Computed values

| crystal | system | functional | remark | shortest distance from the molecule's N to the surface's Ti [Å] | shortest distance from the molecule's O to the surface's Ti [Å] | shortest distance from the molecule's Hf to the surface's N [Å] | elongation of the molecule's most stretched Hf-O bond on adsorption [%] | net Bader charge of the adsorbed molecule [e] |
|---|---|---|---|---|---|---|---|---|
| clean (100)-oriented TiN surface | Hf(NO3)4 adsorbed, 1.16 nm² cell | r2SCAN+rVV10 | a lower, reacted state exists; the adsorbed molecule has a nearly broken bond | 2.02 | 2.11 | 2.42 | 48 | -2.54 |